| Formula | Space group | Case | Theory | Remark | Result |
|---|---|---|---|---|---|
| Pt | Fm-3m | kink in the {100}-microfaceted close-packed step (A step) on the (111) surface, calculated on vicinal (15 13 23) with 9.1 Å wide terraces and a kink–kink distance of 12.5 Å, no reconstruction | PBEsol | the same calculation in r2SCAN+rVV10 missed its lab check; not converged with the slab's thickness or the k-mesh | kink creation energy 194 meV; estimated mean separation of thermally excited kinks (25 °C, independent-kink approximation) 270 nm; estimated mean separation of thermally excited kinks (200 °C, independent-kink approximation) 17 nm; estimated mean separation of thermally excited kinks (400 °C, independent-kink approximation) 4.2 nm |
| gaseous ZrHF | - | name: fluorohydridozirconium | ωB97M-V//ωB97X-D3(BJ) | - | contribution of zirconium 5s atomic orbitals to the molecular orbital that loses an electron on vertical ionization 54 %; contribution of zirconium 4d atomic orbitals to the molecular orbital that loses an electron on vertical ionization 38 %; contribution from outside the free atoms' occupied shells to the orbital emptied by vertical ionisation 7 %; root-mean-square radius of the orbital emptied on vertical ionisation 1.8 Å |